Calculated properties

Calculations on Hf2B in I4/mcm with r2SCAN yield a D_calc of 12.85 g/cc, an energy relative to competing phases of 195 meV/atom, a cohesive energy (E_coh) of 6.65 eV/atom and a total DOS at the Fermi energy of 0.79 per eV per atom.
With r2SCAN, we obtain for Ba3Mn2Ni4As6 in #139 a D_calc of 6.31 g/cc, an energy relative to competing phases of 4 meV/atom, a cohesive energy (E_coh) of 4.05 eV/atom and a total DOS at the Fermi energy of 0.50 per eV per atom.
Calculations on CuMgAlTe3 in #9 with r2SCAN+rVV10 yield a D_calc of 4.74 g/cc, an energy relative to competing phases of 26 meV/atom and a cohesive energy (E_coh) of 3.45 eV/atom.
Calculations on AlTaO4 in #109 with r2SCAN yield a D_calc of 7.30 g/cc, an energy relative to competing phases of 42 meV/atom and a cohesive energy (E_coh) of 6.99 eV/atom. As measured, AlTaO4 (alumotantite, Pbcn) has a density of 7.47 g/cm³.
With r2SCAN+rVV10, we obtain for AgSiTe2 in #2 a D_calc of 5.21 g/cc, an energy relative to competing phases of 30 meV/atom and a cohesive energy (E_coh) of 3.31 eV/atom.
With r2SCAN, we obtain for FeRh2Al3 in #123 a D_calc of 7.31 g/cc, an energy relative to competing phases of 22 meV/atom, a cohesive energy (E_coh) of 5.22 eV/atom and a total DOS at the Fermi energy of 0.33 per eV per atom.
With r2SCAN+rVV10, we obtain for Mg3O2(SeO3) in #2 a D_calc of 4.07 g/cc, an energy relative to competing phases of 90 meV/atom and a cohesive energy (E_coh) of 4.76 eV/atom.
With r2SCAN, we obtain for K2LiSb3O9 in P-3 a D_calc of 4.54 g/cc, an energy relative to competing phases of 75 meV/atom and a cohesive energy (E_coh) of 4.14 eV/atom.
With r2SCAN+U, we obtain for Cd3Fe9O16 in Pm a D_calc of 5.58 g/cc and an energy relative to competing phases of 21 meV/atom.
Calculations on TiAuP in #6 (no spin) with r2SCAN+rVV10 yield a D_calc of 9.31 g/cc, a cohesive energy (E_coh) of 4.89 eV/atom and a total DOS at the Fermi energy of 0.386 per eV per atom.
With r2SCAN, we obtain for KBa2Mn2As3 in #63 a D_calc of 4.83 g/cc, an energy relative to competing phases of 97 meV/atom and a cohesive energy (E_coh) of 3.40 eV/atom.
Calculations on NiFeAl2S5 in #12 with r2SCAN+rVV10 yield a D_calc of 3.61 g/cc, a cohesive energy (E_coh) of 4.50 eV/atom and a total DOS at the Fermi energy of 0.20 per eV per atom.
Calculations on CoAg6Sn in #129 with r2SCAN yield a D_calc of 9.77 g/cc, an energy relative to competing phases of 60 meV/atom, a cohesive energy (E_coh) of 3.09 eV/atom and a total DOS at the Fermi energy of 0.37 per eV per atom.
Calculations on Sb2B4O8(C2O4) in #14 with r2SCAN+rVV10 yield a D_calc of 3.14 g/cc, an energy relative to competing phases of 84 meV/atom and a cohesive energy (E_coh) of 5.92 eV/atom.
With r2SCAN, we obtain for Ti3VCrMnC in F-43m a D_calc of 5.42 g/cc, an energy relative to competing phases of 74 meV/atom, a cohesive energy (E_coh) of 5.03 eV/atom and a total DOS at the Fermi energy of 0.57 per eV per atom.
Calculations on AuCrF7 in #1 with r2SCAN+U+rVV10 yield a D_calc of 5.11 g/cc and an energy relative to competing phases of 90 meV/atom.